{"formula": "CdBeTe2", "sg": "I-42d, #122", "case": "(110) facet, top layer Te, then CdBe, from the bulk band edges", "xc": "HSE06", "electron affinity [eV]": 3.0}
{"formula": "TaB", "sg": "Cmcm", "case": "dilute Zr solute on Ta's site", "xc": "r²SCAN", "remark": "with a chemical potential of -1.28 eV for the replaced atom", "heat of solution from its element [eV]": -0.97}
{"formula": "diantimony trisulfide (Sb2S3)", "sg": "P-1, #2", "case": "antisite S on the Sb sublattice (SSb), 2i site, fractional coordinates 0.06, 0.14, 0.15, growth regime where this defect forms most readily", "xc": "r2SCAN+rVV10 with HSE06 band edges", "remark": "further charges may be stable", "formation energy with Fermi level in mid gap [eV]": 1.54}
{"formula": "CdPdF6", "sg": "R-3, #148", "case": "missing F atom (VF)", "xc": "r2SCAN with HSE06 band edges", "transition level above valence band (+1/0) [eV]": 1.56, "transition level below conduction band (+1/0) [eV]": 2.52, "transition level above valence band (0/-1) [eV]": 3.68, "transition level below conduction band (0/-1) [eV]": 0.41}
{"formula": "MgZnSe2", "sg": "Pna21", "case": "self-trapped electron", "xc": "r2SCAN+rVV10", "remark": "no self-trapped carrier was found", "trapping energy [eV]": 0.00}
{"formula": "Ba2ZnSb2", "sg": "Ibam, #72", "case": "(010) facet, top layer Ba, then Sb", "xc": "r2SCAN+rVV10", "outer atoms move out from slab middle (Ba) [Å]": -0.05}
{"formula": "MnGeS4", "sg": "C2/m, #12", "case": "(100) facet, top layer 2 S, then MnGe, from the bulk band edges", "xc": "HSE06", "ionization energy [eV]": 6.6}
{"formula": "CaTe2O5", "sg": "P2_1/c, #14", "case": "(100) facet, top layer O, then Te, from the bulk band edges", "xc": "r²SCAN", "electron affinity [eV]": 3.1}
{"formula": "C10H8Br4CdN2", "sg": "P2_1/c, #14", "case": "(010) facet, top layer H, then Br, C (out of CN), a half-occupied layer of C, H, a half-occupied layer of C, a half-occupied layer of C, H, a half-occupied layer of C, N (out of CN), H and Br, from the bulk band edges", "xc": "r2SCAN+rVV10", "electron affinity [eV]": 1.8}
{"formula": "praseodymium oxyselenide (Pr2O2Se)", "sg": "P-3m1, #164", "xc": "r²SCAN", "formation energy [eV/atom]": -3.3}
{"formula": "CeRu2P2", "sg": "I4/mmm, #139", "case": "(101) facet, top layer P, then Ru", "xc": "r²SCAN", "surface energy [J/m2]": 1.4}
{"formula": "La2ScCrS6", "sg": "P21/c", "case": "(10-1) surface, ending in S over S and S", "xc": "r²SCAN", "surface energy [J/m2]": 0.8}